GGA-PBEsol run on (11-20) hexagonal intermetallic Ru5Ni3 surface in No. 187, d_slab = 4.0 Å finished: E_surf = 3.2 J m⁻²